Computed values

Formula  Symmetry  System  observed  Theory  Remark  Result
Ti2SnO6  P-31m  (21-31) surface  -  DFT-r2SCAN  -  surface energy 1.1 J/m2
Mg2Zn5Al2(Br2Cl)2(OH)14F4  P-1  -  -  r²SCAN+rVV10 with independent particles and HSE06's gap, at 589 nm  -  birefringence at 589 nm, if that lies below the direct gap 0.620
c-Zr3N4  I-43d  temperature: 300, doping: 20  -  r²SCAN's bands with HSE06's correction to the gap (with spin-orbit coupling)  -  calculated band gap with spin-orbit coupling, negative for an overlap 1.53 eV
Au5Bi2Sb3Sr10  I4/mmm, tetragonal  temperature: 300  -  Boltzmann equation in r²SCAN+rVV10  -  mean width of the phonons, as a share of their frequency, at 300 K by the Boltzmann equation in r2SCAN 11.43 %
defect chalcopyrite Al2Te4Zn  -  -  -  DFT-r2SCAN  -  shear modulus 22 GPa; Young's modulus 54 GPa
HfV3O6  P1  -  -  r²SCAN+U  -  formation energy -2.8 eV/atom
N2NbZr3  Amm2, orthorhombic  -  -  DFT-PBEsol  -  magnetic moment 0.0 μB/atom
Au4S3Tl2  Pmmn, orthorhombic  -  -  DFT-r2SCAN  -  shear modulus 10 GPa; Young's modulus 26 GPa
Li3MgNiO2F3  I4mm  -  -  DFT-r2SCAN  -  magnetic moment 0.0 μB/atom
CaGeO3  R-3, rhombohedral  -  CaGeO3 (perovskite, Pnma): density = 5.17 g/cm³  DFT-r2SCAN  -  density 4.61 g/cm³; energy above competing phases 83 meV/atom; cohesive energy 5.35 eV/atom
Er4O24RbTa2TlW4  C2, monoclinic  -  -  PBE0  without LO-TO splitting  highest zone-center phonon 989 cm-1
AlTa3W2  P4/mmm, tetragonal  spin-orbit: if heavy  -  Ziman's formula (on r²SCAN's electron-phonon coupling, with PBEsol's spin-orbit correction)  -  rise of the phonon-limited resistivity with temperature at 300 K in r2SCAN, with any correction for spin-orbit coupling 0.362 % per K